First-principles data

* bare wurtzite ZnO(10-10), ordered monolayer of the carboxylic acid C12H25NO2 (R-COOH → RCOO* + H*, R = 11-aminoundecyl, H* on a surface anion), surface density 4.47 molecules per nm², 3 in each cell: BEEF-vdW on rev-vdW-DF2 geometries (remark: not checked against measurements) reaction energy per molecule (from the uncoated surface and the gas, negative if favourable) -2.60 eV
* clean NiAl(110) surface, ordered monolayer of the phosphonic acid C4H11O3P (R-PO(OH)2 → RPO3* + H2, R = butyl), surface density 3.46 molecules per nm², 2 in each cell: optB88-vdW on rev-vdW-DF2 geometries (remark: not checked against measurements; the molecules pull a cation off the surface, and may etch it) reaction energy per molecule (from the uncoated surface and the gas, negative if favourable) -3.56 eV
* bare (111)-oriented platinum surface, ordered monolayer of the carboxylic acid C11H5F17O2 (R-COOH → RCOO* + ½ H2, R = 1H,1H,2H,2H-perfluorodecyl), surface density 3.75 molecules per nm², 1 in each cell: rev-vdW-DF2 (remark: not checked against measurements) reaction energy per molecule (from the uncoated surface and the gas, negative if favourable) -0.83 eV, reaction energy per area (from the uncoated surface and the gas, negative if favourable) -3.1 eV/nm², work function of the uncoated surface 5.99 eV
* clean AlN(10-10) surface, ordered monolayer of the sulfonic acid C6H6O3S (R-SO3H → RSO3* + H*, R = phenyl, H* on a surface anion), surface density 3.24 molecules per nm², 1 in each cell: rev-vdW-DF2 (remark: not checked against measurements) reaction energy per molecule (from the uncoated surface and the gas, negative if favourable) -5.13 eV, reaction energy per area (from the uncoated surface and the gas, negative if favourable) -16.6 eV/nm²
* clean rutile GeO2(110) slab, ordered monolayer of the thiol C4H10S (R-SH → RS* + H*, R = butyl, H* on a surface anion), surface density 4.2 molecules per nm², 3 in each cell: BEEF-vdW on rev-vdW-DF2 geometries (remark: not checked against measurements; sensitive to the slab's thickness; not every molecule is bonded to the surface; protons moved, so the layer isn't quite the equation's product) reaction energy per molecule (from the uncoated surface and the gas, negative if favourable) -1.08 eV
* clean rutile TiO2(110) slab, ordered monolayer of the carboxylic acid C3H6O2 (R-COOH → RCOO* + H*, R = ethyl, H* on a surface anion), surface density 3.49 molecules per nm², 2 in each cell: optB88-vdW on rev-vdW-DF2 geometries (remark: not checked against measurements; sensitive to the slab's thickness; protons moved, so the layer isn't quite the equation's product) reaction energy per molecule (from the uncoated surface and the gas, negative if favourable) -1.90 eV
* Si(111), with one OH on each top Si atom, ordered monolayer of the silanetriol C10H7F17O3Si (O-H* + R-Si(OH)3 → O-Si(OH)2R* + H2O, R = 1H,1H,2H,2H-perfluorodecyl), surface density 2.23 molecules per nm², 2 in each cell: BEEF-vdW on rev-vdW-DF2 geometries (remark: not checked against measurements; the silanes aren't cross-linked) reaction energy per molecule (from the uncoated surface and the gas, negative if favourable) -1.51 eV
* bare (111)-oriented gold surface, ordered monolayer of the carboxylic acid C13H10O2 (R-COOH → RCOO* + ½ H2, R = biphenyl-4-yl), surface density 3.92 molecules per nm², 2 in each cell: rev-vdW-DF2 (remark: not checked against measurements; without the herringbone reconstruction) reaction energy per molecule (from the uncoated surface and the gas, negative if favourable) -0.30 eV, reaction energy per area (from the uncoated surface and the gas, negative if favourable) -1.2 eV/nm², work function of the uncoated surface 5.50 eV